Fe3In in P63/mmc, spins parallel
functional: rMS-RPBEl
volume: 13.9 Å3/atom